Calculated properties

compound & symmetry & system & functional & remark & result & measured \\
\hline
AlNiSc & P31m & substitutional Ga impurity at the Al site (GaAl), 1/9 substitution & r2SCAN+SOC & doubtful: this method may have relaxed the cell to another structure than the given one & substitution energy -0.16 eV & - \\
CaIn9Sc2 & P4/mmm & neutral antisite Ca on the Sc sublattice (CaSc), calculated in a cell of 24 atoms & DFT (r2SCAN) & - & density of states within about 0.4 eV of the Fermi level 0.438 states/eV per atom & - \\
Nb2PtRh5 & Fmm2 & close pair & DFT (r2SCAN) & - & shortest distance between the two Pt atoms 2.760 Å & - \\
Co4Ga3Ge & P4/mmm & (110) facet, slab thickness = 4.0 Å & DFT (r2SCAN) & - & net magnetic moment 0.69 μB per atom & - \\
potassium gold(III) chloride & P2_1/c & neutral Au monovacancy (VAu) (site 2 of 2), calculated in a cell of 24 atoms & DFT (r2SCAN) & - & mean outward shift of the defect site's first shell of neighbours -0.080 Å; largest shift of a host atom 1.143 Å & - \\
HfMn2Pt9 & P4/mmm & neutral Pt monovacancy (VPt) (site 2 of 4), calculated in a cell of 24 atoms & hybrid DFT (HSE06) & - & density of states within about 0.4 eV of the Fermi level 0.505 states/eV per atom; spin polarisation near the Fermi level 12.92 %; net spin moment of the cell 18.27 μB; largest spin moment on one atom 4.428 μB & - \\
TaNbP2 & Pc & (010) surface, 9.4 Å film & hybrid DFT (HSE06) & - & ionization potential 4.08 eV & - \\
stannic sulfide & R-3m & substitutional Se impurity at the Sn site (SeSn) (site 2 of 2), 1/12 substitution & r2SCAN+D3(BJ) & - & theoretical widest gap near the Fermi level 1.433 eV; theoretical gap between filled and empty levels 1.433 eV & undoped SnS2 (berndtite, P-3m1): band gap 2.1 eV \\
IrLa3Pt & C2/m & - & DFT-PBEsol & - & formation energy -0.72 eV per atom & - \\
GePd2Si & P2_1 & - & BLYP & - & theoretical band gap 0.00 eV & - \\
zinc(II) sulfide & P3m1 & substitutional As impurity at the Zn site (AsZn) (site 1 of 8), 1/24 substitution & DFT-PBEsol & - & substitution energy 3.81 eV & - \\
Y4GeBi2Te & P2/m & As substituting for Te, 1 in 4 & DFT-PBEsol & - & substitution energy 0.07 eV & - \\
Ag3Ni3Sn2 & R-3m & (11-20) facet, slab thickness = 10.9 Å & SCAN+rVV10 & doubtful: it includes the strain energy of another functional's geometry & surface energy 1.27 J/m² & - \\
C4HfZr4 & I4/m & neutral Zr monovacancy (VZr), 36-site supercell, all Δμ = 0 relative to the elemental phases & DFT (r2SCAN) & - & formation energy 6.93 eV & - \\
D019 trititanium aluminide & - & substitutional Au impurity at the Al site (AuAl), 1/6 substitution & WC & - & theoretical gap between filled and empty levels 0.000 eV & - \\
AlB2-type zirconium boride & - & substitutional S impurity at the B site (SB), 1/16 substitution & DFT (r2SCAN) & - & substitution energy 4.19 eV & - \\
Cr2SbTe6 & P-31m & - & LDA+SOC & not the ground state & net magnetic moment 0.50 μB per atom & - \\
rutile tin(IV) oxide & P4_2/mnm & substitutional Pt impurity at the Sn site (PtSn), 1/8 substitution & hybrid DFT (HSE06) & - & theoretical widest gap near the Fermi level 2.706 eV; theoretical gap between filled and empty levels 2.706 eV & SnO2 (P42/mnm): band gap 3.7 eV (n-type) \\
FeMnNi6 & P4/mmm & - & MEAM (force field) & - & bulk modulus 180 GPa & - \\
Sn2Cd6TeSSe6 & Amm2 & - & hybrid DFT (HSE06) & doubtful: it includes the strain energy of another functional's geometry & energy of mixing from SnCd3SSe3 and SnCd3TeSe3 in the I4mm structure 0.428 meV/atom & - \\
Hf4NbS10 & C2/m & sheet, 1L & HSE12s & - & theoretical band gap 0.00 eV & - \\
Al2AsIn2P3 & Cm & - & DSH & - & theoretical widest gap near the Fermi level 1.909 eV; theoretical gap between filled and empty levels 1.909 eV & - \\
Mo3NbS4Se4 & Cm & sheet, thickness of 2 layers & r2SCAN+D3(BJ) & - & cleavage energy 0.49 J/m² & - \\
FeTaTi2 & P4/mmm & (110) facet, slab thickness = 6.3 Å & BEEF-vdW & doubtful: it includes the strain energy of another functional's geometry & surface energy 2.28 J/m² & - \\